Task: estimate the r2SCAN on HSE06 geometries result for the C–Bi complex (C(Ge)–Bi(Ge)) in diamond-cubic germanium (at the measured lattice, charge 0, spin 1/2, about C3v symmetry, nucleus: Ge with 4 Ge at 2.44 to 2.46 Å, 3.65 Å from the atom with the most spin, mean of 3 alike) (remark: the isotropic part lacks core polarization).
Answer: isotropic hyperfine coupling A_iso of the ⁷³Ge nucleus -8.61 MHz and ⁷³Ge axial hyperfine parameter b (defined by A∥ = a + 2b) -0.53 MHz